| Formula | Symmetry | Theory | Shear elastic modulus [GPa] | Young's modulus E [GPa] |
|---|---|---|---|---|
| Mg2Cd15Si6B2O32 | P-1 | r²SCAN | 41 | 111 |
| Cr2B9P13 | P3m1 | r²SCAN | 149 | 342 |
| YNiGa | Pnma | r²SCAN | 30 | 83 |
| TeSe3 | P3_121, No. 152 | r²SCAN+rVV10 | 11 | 27 |